| Formula | Case | Method | Remark | Result |
|---|---|---|---|---|
| the gas-phase dissociative electron attachment e⁻ + IrMeF3 → IrMeF2⁻ + F | - | r²SCAN-D4//ωB97X-D3(BJ) | not checked against measurements; a ground state's spin is unsure | thermodynamic threshold (T = 0 K) 1.15 eV |
| loss of one H atom from adsorbed CH3CHCH to the surface, forming CH2CHCH* and H*, on Al-terminated RuAl(100) | - | harmonic transition-state theory on r²SCAN+rVV10//rev-vdW-DF2 | the same calculation in rev-vdW-DF2 missed its lab check on barriers | lg(k_fwd/s⁻¹) at 200 °C -1.6; lg(k_fwd/s⁻¹) at 300 °C 0.6; lg(k_fwd/s⁻¹) at 400 °C 2.2; log10 k_b (s⁻¹ per site, unit coverages) at 300 °C 4.0 |
| bare Ir(111) | S atom (bonded to H and C, and to Ir of the surface) of intact adsorbed BuSH, coverage 0.98 per nm² | r²SCAN+rVV10 | - | d(S–H) 1.35 angstrom; d(S–C) 1.84 angstrom; interatomic distance of the S-Ir bond (adsorbate to substrate) 2.31 angstrom; vertical offset Δz from the highest non-H atom of the pre-adsorption surface 2.4 angstrom |
| free pair of neutral titanium and silver atoms | lowest state found, head-on (180° c.m. scattering), c.m. energies | scalar-relativistic LDA | not checked against measurements | r_min(E = 1000 eV) 0.597 angstrom; r_min(E = 3000 eV) 0.4118 angstrom |